First-principles data

- AuCuIn4 (space group P4/mmm, tetragonal), -0.5% biaxial strain in the (110) plane: DFT-HSE06 (remark: without LO-TO splitting) top zone-centre optical mode 164 cm^-1
- Nb8Ni3Ru (space group C2/m): DFT-r2SCAN (remark: without LO-TO splitting) top zone-centre optical mode 261 cm^-1